Computed values

amorphous In-Ga-Zn-O (In:Ga:Zn = 3:1:1), O atom (bonded to 3 In and 1 Ga; 2.68 Å from the defect) at interstitial H (charge +1; as a hydroxyl; nearest metals In at 2.6 Å, Zn at 2.7 Å, In at 2.7 Å, Ga at 2.7 Å and In at 2.8 Å)
functional: LAK on r²SCAN geometries
remark: such values missed their lab check; a learned potential made the glass
nuclear quadrupole coupling constant C_Q of ¹⁷O: -2.23 MHz

surface reaction CH$_3$CNHCH$_2$* → CH$_3$CNCH$_2$* + H* on the Ni-terminated δ-Ni$_2$Si(100) surface (axes b < a < c)
functional: r²SCAN+rVV10//rev-vdW-DF2
remark: not checked against measurements
surface reaction energy ΔE, each adsorbate in its own cell: 0.23 eV

near-interface Ge dangling bond backed by three Ge, HfO$_2$ on Ge(001), 0.7 Å into the Ge from interface 2, the lower (001) face of Ge against HfO2, total charge +1, reaction: Ge-H + H in a bond of the channel → bare Ge + H2
functional: HSE06 + transition-state theory with a kT/h prefactor
remark: one path at one site in one model; an end point may not be fully relaxed; may include a change elsewhere in the stack; more than one step, with one saddle converged; the reactants have a lower arrangement; not checked against measurements
log10(k$_f$/s⁻¹) with zero-point energy correction at 125 °C: 3.7
log10(k$_f$/s⁻¹) with zero-point energy correction at 400 °C: 7.7

bare C54-TiSi2(001), surface Ti atom (bonded to H and 7 Si, and to C and Al of the adsorbate; 0.1 Å above the adsorbate-free surface's top heavy atom) beside reacted AlMe2Cl (inserted into a surface bond), coverage 0.64 per nm²
functional: r²SCAN ΔSCF on r²SCAN+rVV10 geometries
remark: its lab check passed, but had no case like this; the thin slab distorts; the surface is metastable, as it has a lower form; other products may be lower
Ti 2p3/2 binding energy shift relative to the substrate peak: 0.59 eV
initial-state part of BE(Ti 2p3/2) − BE(substrate Ti 2p3/2): 0.93 eV
final-state contribution to the Ti 2p3/2 core-level shift relative to the substrate peak: -0.34 eV

Tl-doped InGaZnO$_4$ (R3m, 25% of In sites substituted, 3.1×10²¹ cm⁻³), crystal with Ga and Zn in separate layers, periodic array of neutral dopants, at the undoped r2SCAN lattice, no spin-orbit coupling
functional: r²SCAN
remark: not checked against measurements
free-carrier-to-dopant ratio n$_{free}$/N$_{dop}$ (carriers in host bands): 0.00

Zn/Si co-substituted wurtzite AlN with cation-site fractions of 8.33% Zn and 8.33% Si, (0001) film at -3% biaxial strain, one quasi-random Al40Zn4Si4N48 cell
functional: r²SCAN+rVV10
mean basal-plane Born effective charge of N (⊥ c): -2.52 e
mean Born dynamical charge of N along [0001] or [001] (c axis): -2.67 e

gallium mononitride, nitrogen–nitrogen complex ($\mathrm{N_{i}}$–$\mathrm{N_{i}}$), charge +2
functional: r²SCAN
remark: such values missed their lab check
N 1s binding energy shift from the defect-free crystal in the initial-state approximation, for one atom 0.6 Å from the defect centre (lower value of 2 site types at this distance): 4.70 eV
initial-state N 1s core-level binding energy shift relative to the pristine crystal for an atom 0.6 Å from the defect center (higher value of 2 inequivalent site types at that distance): 4.78 eV
initial-state ΔBE(N 1s) vs. defect-free crystal (single atom at r = 1.7 Å from defect center): 2.25 eV
initial-state ΔBE(N 1s) vs. defect-free crystal (single atom at r = 1.8 Å from defect center): 2.58 eV
N 1s core-electron binding energy shift ΔCEBE referenced to defect-free bulk (initial-state model, mean of 2 atoms at a distance of 2.9 Å from the defect centre): 0.79 eV
N 1s core-electron binding energy shift ΔCEBE referenced to defect-free bulk (initial-state model, mean of 2 atoms at a distance of 3.1 Å from the defect centre): 0.78 eV

amorphous In-Ga-Zn-O (In:Ga:Zn = 2:2:1), In atom (bonded to 5 O; to 4 O without the defect; 3.01 Å from the defect) at interstitial H (charge +1; as a hydroxyl; nearest metals Ga at 2.4 Å, In at 2.6 Å, In at 2.7 Å, In at 3.0 Å and Ga at 3.3 Å)
functional: r²SCAN
remark: such values missed their lab check, which had only other elements; a learned potential made the glass; includes a lasting rearrangement of the glass
¹¹⁵In quadrupole coupling C_Q (eQV_zz/h): -218 MHz
quadrupolar asymmetry: 0.81

short-circuited Ir(001)/PbTiO$_3$(001)/Ir(001) capacitor with a tetragonal P4mm film, 17 cation planes thick, ending in TiO2, fcc Ir strained to fit the film, abrupt single-domain model
functional: PBEsol with a finer k-mesh on r²SCAN+rVV10 geometries
remark: the same calculation in r2SCAN+rVV10 missed its lab check; carriers spilled into the film in r2SCAN+rVV10, so barriers and fields reflect a pinned band edge, not the interface; includes any change in the interface's bonding
change in the interfacial barrier E$_C$ − E$_F$ on ferroelectric switching (P away from minus toward the electrode): 0.77 eV

gaseous Ti(hmds)(C5H5)Cl2, from the crystal with space group P-1, 2 formula units per primitive cell
functional: rev-vdW-DF2
dipole moment magnitude: 3.40 D
mean Ti–Cl bond distance: 2.257 Å
mean Ti–N bond distance: 1.904 Å
mean Ti–C bond distance: 2.400 Å

Ru(10$\bar{1}$1) with adsorbed HN(CH$_3$)$_2$
functional: rev-vdW-DF2
zero-point energy change on adsorption (ΔZPE): 0.06 eV
total net Bader charge summed over the adsorbate atoms: 0.11 e
adsorption-induced work function change at a coverage of one adsorbate per 0.93 nm²: -1.16 eV
largest harmonic frequency of the adsorbed species: 3308 cm⁻¹

gas-phase reaction Ni(dmap)2 → Ni(dmap) + dmap, dmap: 1-dimethylamino-2-propoxo
functional: a collision-limit estimate on ωB97M-V//PBE0-D3(BJ)
remark: not checked against measurements; unsure, as CCSD(T) disagrees; a ground state's spin is unsure
common logarithm of an upper bound on the high-pressure-limit rate constant in s⁻¹ at 200 °C: -25.7
common logarithm of an upper bound on the high-pressure-limit rate constant in s⁻¹ at 300 °C: -17.3
common logarithm of an upper bound on the high-pressure-limit rate constant in s⁻¹ at 400 °C: -11.4

elementary step *HCl → *Cl + *H on the N/Ti-terminated (100) surface of TiN
functional: harmonic transition-state theory on rev-vdW-DF2
remark: this method missed its lab check on barriers; no saddle, as the path falls straight to the products; a reactant or product has no intact minimum
300 °C reverse rate constant per site at unit coverages, log10(k/s⁻¹): 3.6

indium gallium zinc oxide (P2/m, #10), cobalt on the gallium site ($\mathrm{Co_{Ga}}$), with its cations ordered, net spin 4 μB at charge 0 and 3 μB at charge -1
functional: HSE06
transition level ε(0/1-) measured from the VBM: 2.09 eV
transition level ε(0/1-) measured down from the CBM: 0.93 eV

rearranged hexagonal La$_2$O$_3$(0001) surface, hydroxylated with OH groups, with 7.5 Cl/nm² substituted one-for-one for OH, 1.20 nm² cell
functional: HSE06//r²SCAN+rVV10
remark: a rebuilt layer, which a real surface needn't reach
valence-band maximum (VBM) of the upper half-slab on the absolute vacuum scale: -8.21 eV
lowest unoccupied eigenvalue of the upper half of the slab, aligned to the vacuum level: -3.31 eV

vacant N site near the interface of Si$_3$N$_4$ on both polar faces of Al$_{0.25}$Ga$_{0.75}$N, 3.4 Å into the amorphous Si3N4 from interface 1, the metal face, (0001), of Al0.25Ga0.75N against Si3N4, at a site bonded to 3 Si
functional: HSE06
remark: one site in one model
net spin polarization N↑ − N↓ in charge state 0: 1 μ_B
closest Si–Si distance across the vacancy at charge 0: 2.38 Å
maximum on-site spin moment from Hirshfeld partitioning, on Si, charge state 0: 0.48 μ_B

H* on Al-terminated RuAl(100), 1.4 H atoms/nm², most stable site
functional: rev-vdW-DF2
largest host-lattice atomic displacement u$_{max}$: 0.29 Å
host-lattice strain energy: 0.25 eV

beta-trisilicon tetranitride, oxygen interstitial ($\mathrm{O_{i}}$), net spin 1 μB at charge -1 and 0 μB at charge -2
functional: r²SCAN
remark: one charge is never the lowest (negative U); this method missed its lab check
transition level ε(1-/2-) measured from the VBM: 1.81 eV
transition level ε(1-/2-) measured down from the CBM: 3.18 eV

bare W(110), reaction Mo(NtBu)2(NMe2)2 → Mo(NtBu)2(NMe2)* + NMe2* (Mo(NtBu)2(NMe2)2 = bis(tert-butylimido)bis(dimethylamido)molybdenum) at a full inhibitor layer of ethanol (bound by EtOH → C2H5O* + ½ H2; 6.7 per nm²), 1.48 nm² cell
functional: optB88-vdW//r²SCAN+rVV10
remark: not checked against measurements; a higher saddle may lie on the way; an unconfirmed saddle; the inhibitors move aside, over an unknown barrier
ΔE‡ relative to the separated reactants: 3.19 eV
E$_a$ from the adsorbed state: 4.26 eV
TS energy on the inhibited surface relative to that on the uninhibited surface, each at its best site: 7.98 eV

Σ7 (111) twist grain boundary in fcc Ag
functional: r²SCAN
remark: not checked against measurements
Griffith work of fracture to the crystal's plain, relaxed surfaces: 1.63 J m⁻²
work of cohesion of the perfect crystal across the grain-boundary planes: 1.84 J m⁻²

heavily Sb-doped Si$_3$Ge (P-4m2) with 6.25% substitution on the Ge sublattice (7.5×10²⁰ cm⁻³), ordered alloy, periodic array of neutral dopants, at the undoped r2SCAN lattice, no spin-orbit coupling
functional: r²SCAN
remark: not checked against measurements
computed undoped host band gap: 0.553 eV

the reaction 3 Ir(C2H4)2Cp(g) + SiHCl3(g) + 5/2 H2(g) → Ir3Si(s) + 3 CpH(g) + 6 C2H4(g) + 3 HCl(g)
functional: optB88-vdW//rev-vdW-DF2
remark: this method missed its lab check, putting depositions too far uphill
electronic energy of reaction: 0.60 eV
reaction free energy at 200 °C with each gas at 1 bar: -3.84 eV
reaction free energy at 300 °C with each gas at 1 bar: -4.74 eV
reaction free energy at 400 °C with each gas at 1 bar: -5.61 eV

the gas-phase addition WO2Cl2 + H2 → WH(O)(OH)Cl2
functional: r²SCAN-D4//ωB97X-D3(BJ)
remark: not checked against measurements
enthalpy of activation at 298 K (singlet pathway, from separated reactants): 144.0 kJ/mol

F atom loss from gas-phase RhF$_2$⁻ to give RhF⁻
functional: ωB97M-V//ωB97X-D3(BJ)
remark: not checked against measurements; a ground state's spin is unsure
D(0 K): 5.74 eV

gaseous GaEt, name: ethylgallium
functional: binary-encounter-Bethe (BEB) theory on Hartree-Fock orbitals with an ωB97M-V threshold
remark: not checked against measurements
⟨σ$_{ion}$ v⟩ for Maxwellian electrons at kT_e = 2 eV: 7.4e-16 m³/s
⟨σ$_{ion}$ v⟩ for Maxwellian electrons at kT_e = 3 eV: 3.9e-15 m³/s
⟨σ$_{ion}$ v⟩ for Maxwellian electrons at kT_e = 5 eV: 1.8e-14 m³/s
⟨σ$_{ion}$ v⟩ for Maxwellian electrons at kT_e = 10 eV: 7.7e-14 m³/s

F-covered amorphous HfO$_2$ (6.7 F atoms/nm²), reaction Hf(HCOO)2* + 2 F* → Hf vacancy + HfF2(HCOO)2(g) at a top Hf atom (originally bonded to 5 F and 1 O), 1.19 nm² cell
functional: ωB97M-V//r²SCAN+rVV10
remark: not checked against measurements; one patch of a glass that a learned potential made; the surface is metastable, as it has a lower form
desorption energy of the volatile etch product: 5.64 eV

an O vacancy in a stack of amorphous SiO2 between TaN(001) electrodes with 4.0 more O per nm², 3.9 Å from the electrode's outer plane at interface 2, in the amorphous SiO2, at a site bonded to 2 Si, 8.0×10¹³ per cm²
functional: LAK
remark: one site in one model; not checked against measurements
defect formation energy at the electrode Fermi level, referenced to O$_2$ molecules: 4.47 eV
segregation energy of this site's O to the nearer interface (negative = segregation favored): 0.63 eV

the transition state of the gas-phase silylation Rh(CH2CHCH2)(CO)2 + Si2H6 → Rh(SiH3)(CO)2 + SiH3CH2CHCH2, singlet path, step 1 of 2
functional: ωB97X-D3(BJ)
Rh–C distance (bond broken in the reaction): 2.14 Å
Mayer bond order of the Rh–C bond broken in the reaction: 1.80
interatomic distance for the Si–Si bond that undergoes cleavage: 2.38 Å
Mayer bond order of the breaking Si–Si bond: 0.86
r_Rh–Si (bond formed during the reaction): 2.82 Å
MBO(Rh–Si) for the bond formed during the reaction: 0.22

SiO$_2$(0001) (α-quartz, 9.7 geminal SiOH/nm²), etch step (*O)2SiF(OH) + HF(g) + NH3(g) → (*O)2SiF2 + H2O(g) + NH3(g) (HF replacing OH, with NH3 as the proton's relay), 1.44 nm² cell
functional: r²SCAN+rVV10
remark: not checked against measurements
E$_{rxn}$ (non-interacting products minus non-interacting reactants): 0.09 eV
reaction energy from separated reactants to adsorbed products: -0.79 eV
energy required to desorb both gaseous products: 0.88 eV

gas-phase dissociation CF3CF=CHF⁺ → CF3CFCF⁺ (rearranged) + H, parent molecule: (Z)-1,2,3,3,3-pentafluoropropene
functional: ωB97M-V//ωB97X-D3(BJ)
remark: not checked against measurements
D(0 K): 1.86 eV

In-Zn-O in the amorphous phase (In:Zn at. ratio 1:1), Zn atom (bonded to 4 O; 3.67 Å from the defect) at an O vacancy (charge 0; the missing O was bonded to 2 In and 1 Zn; nearest metals Zn at 1.7 Å, In at 1.7 Å, In at 2.1 Å, In at 3.2 Å and In at 3.4 Å)
functional: HSE06 on r²SCAN geometries
remark: such values missed their lab check; a learned potential made the glass
⁶⁷Zn quadrupole coupling constant (C_Q): -24.0 MHz

In-Ga-O in the amorphous phase (In:Ga at. ratio 1:1), In atom (bonded to 6 O; 3.68 Å from the defect) at interstitial H (charge -1; as H on metal; nearest metals Ga at 1.7 Å, Ga at 2.2 Å, In at 2.3 Å, In at 2.9 Å and Ga at 3.1 Å)
functional: r²SCAN
remark: not checked against measurements; a learned potential made the glass; usually not the lowest form at this charge; includes a lasting rearrangement of the glass; without the cell's charged background, about 0.2 eV higher per unit of positive charge; with the core hole its sign may differ
In 1s XPS binding energy shift (initial-state approximation) referenced to the mean of all In sites in the defect-free film: -0.01 eV
initial-state In 1s core-level binding energy shift relative to the same atom in the defect-free structure: -0.12 eV